DFT results

2H-aluminium nitride, Fe$_\text{Al}$, charge 0, spin 5/2, about C3v symmetry, nucleus: Al with 4 N at 1.89 to 1.90 Å, 4.97 Å from the atom with the most spin / r²SCAN on HSE06 geometries (remark: the isotropic part lacks core polarization) / isotropic component of the aluminum-27 hyperfine interaction 0.43 MHz / ²⁷Al anisotropic hyperfine constant b (A∥ = a + 2b) 0.20 MHz
alpha-aluminum(III) oxide in No. 167, Hg$_\text{Al}$, charge +1, spin 1, about C3 symmetry, nucleus: Al with 6 O at 1.84 to 1.98 Å, 3.27 Å from the atom with the most spin, mean of 3 alike / PBEsol on HSE06 geometries (remark: the isotropic part lacks core polarization) / isotropic component of the aluminum-27 hyperfine interaction -2.71 MHz / ²⁷Al anisotropic hyperfine constant b (A∥ = a + 2b) 0.34 MHz